Q: What does RPBE give for ordered Si₀.₅Sn₀.₅ (P6₃mc, No. 186) (remark: doubtful: it includes the strain energy of another functional's geometry)?
A: The total-energy difference E − E_P3̄m1 is -43.09 meV atom⁻¹.

Task: estimate the PBEsol result for Li4SrSe2I2 (P4/mmm) (-1% uniaxial strain along [110]).
Answer: strain averaged over the two transverse directions 0.262 %